According to rev-vdW-DF2, monoclinic AgSn (P2/m) (remark: doubtful: it includes the strain energy of another functional's geometry) has an E_form of 0.15 eV per atom.
According to r2SCAN+rVV10, ilmenite-type CuVO3 (R-3) has a cell volume per atom of 9.7 Å3/atom.